DFT results

Q: What does r2SCAN+rVV10 give for Tl2CaPbI6 (R3)?
A: The occupation n_5p per I atom is 5.4 and the occupied I 5p band centre relative to the VBM is -1.38 eV.

Task: estimate the r2SCAN meta-GGA result for Hf2ON2 (P1).
Answer: mh* at 7° from [110] 1.0 mₑ, hole effective mass at 19° from the normal to the ab plane 2.2 mₑ and mh* at 14° from [1−1−1] 6.7 mₑ

Task: estimate the r2SCAN+U result for Li5V7O12 (P1).
Answer: ΔHf -2.43 eV atom⁻¹

Q: What does r2SCAN meta-GGA give for TbFeC2 (Amm2)?
A: The bulk elastic modulus is 155 GPa.